Computed values

Q: What does HSE06 hybrid DFT give for C on O's site next to a vacancy of O in HfO2 in Pca21 (charge +3, spin 1/2, on the O site with 3 Hf at a mean 2.10 Å and the O site with 4 Hf at a mean 2.18 Å, about C1 symmetry, nucleus: Hf with 5 O at 2.05 to 2.13 Å and 1 C at 2.20 Å, 2.2 Å from the atom with the most spin) (remark: the electron may be partly the host's own; the isotropic part lacks core polarization)?
A: The ¹⁷⁷Hf A-tensor eigenvalue of smallest magnitude is 45.3 MHz, the intermediate-magnitude principal value of the ¹⁷⁷Hf hyperfine tensor is 47.5 MHz and the largest-magnitude principal value of the ¹⁷⁷Hf hyperfine tensor is 67.3 MHz.